Calculated properties

With PBEsol, we obtain for WVS3Te (P3m1) a DOS within ~0.4 eV of EF of 0.410 states/eV per atom, a spin polarization P close to the Fermi level of -10.73 % and a maximum local spin moment of 0.982 Bohr magnetons.

With r2SCAN, we obtain for a neutral silver-on-aluminum antisite (site 2 of 3) in Ti2AgAl3 (Amm2, No. 38) (36 atoms/cell) a DOS within ~0.4 eV of EF of 0.536 states/eV per atom, a spin polarization P close to the Fermi level of -6.17 %, a net spin magnetization integrated over the cell of 4.558 Bohr magnetons and a maximum local spin moment of 0.716 Bohr magnetons.

Calculations on a gallium substitutional on platinum (site 2 of 3) in Sr2Pt4NiGe3 (P-4m2, No. 115) (dopant: Ga, 6.25%) with HSE06 yield a DOS within ~0.4 eV of EF of 0.459 states/eV per atom.

Calculations on TiCo6Al5 (Cmmm) with HSE12 yield a DOS within ~0.4 eV of EF of 0.336 states/eV per atom.